Calculated properties

ScUS3 (Cmcm); DFT (PBE); ρ 6.06 g/cm³; energy relative to competing phases 24 meV per atom; cohesive energy 5.60 eV atom⁻¹; electronic density of states at the Fermi level N(E<sub>F</sub>) 0.35 per eV per atom
O3-NaTiO2 (R-3m), bands: r2scan, kelvin: 600; r²SCAN+DMFT on the frontier bands at 600 K, paramagnetic; E<sub>g</sub> from paramagnetic frontier-band DMFT 1.2 eV; persistent local magnetic moment along one axis in the paramagnetic state (frontier-band DMFT) 1 μ_B
PI4Cl3 (P-1); r²SCAN+D4; V/N 40.0 Å³/atom
YBeB (P63/mmc); DFT (r2SCAN); magnetic moment 0.09 μB per atom